IrTaZr$_2$ (Cmmm, orthorhombic) | HSE | theoretical band gap E$_g$ 0.0 eV
Cu$_8$NiTi$_3$ (P$\bar{3}$m1, trigonal) | HSE | theoretical band gap E$_g$ 0.0 eV
AgCdLiSe$_3$SiTe (P1, triclinic) | HISS+SOC | theoretical band gap E$_g$ 2.2 eV
AlAs$_2$B (P$\bar{4}$m2, tetragonal), lattice fixed to that of AlBP$_2$ | HSE | theoretical band gap E$_g$ 0.9 eV
ordered Sr$_{0.75}$Ca$_{0.25}$O (Pm$\bar{3}$m, cubic), -0.5% [001] uniaxial strain | HSE | theoretical band gap E$_g$ 4.8 eV
CoSSb (Pca2$_1$, orthorhombic) | SCAN0 | theoretical band gap E$_g$ 2.2 eV; vs expt.: CoSSb (Pbca): band gap 0.69 eV (undoped, from high-temperature resistivity, Arrhenius fit of resistivity)
Cu$_2$HfSc$_2$ (P$\bar{3}$m1, trigonal) | HSE | theoretical band gap E$_g$ 0.0 eV
LaZnGa (P4/nmm) | GGA-PBEsol | theoretical band gap E$_g$ 0.0 eV
Zn3AsCl2I (Pm), on the lattice of Zn3PCl2I | r²SCAN | theoretical band gap E$_g$ 1.7 eV
AuCaMgSi$_2$ (I$\bar{4}$m2, tetragonal) | HSE | theoretical band gap E$_g$ 0.0 eV
CoGeMn$_2$ (F$\bar{4}$3m, cubic), +3% shear deformation between [110] and [001] | PBEsol+DMFT | theoretical band gap E$_g$ 0.0 eV
MoAl2Cu (Pmmm), on the lattice of MoPt2Cu | HISS | theoretical band gap E$_g$ 0.0 eV
O$_2$Sn (Ima2, orthorhombic) | CAM-B3LYP | theoretical band gap E$_g$ 7.2 eV; vs expt.: O2Sn (phase not stated): band gap 3.5 eV (approximate value, undoped n-type)
Fe$_3$NiZr$_8$ (P422, tetragonal) | LAK | theoretical band gap E$_g$ 0.0 eV
PdNiIn2 (Fm-3m) | AM05 | theoretical band gap E$_g$ 0.0 eV
CdMg$_5$O$_8$Zn$_2$ (P4/mmm, tetragonal), P = 10 GPa | HSE | theoretical band gap E$_g$ 2.7 eV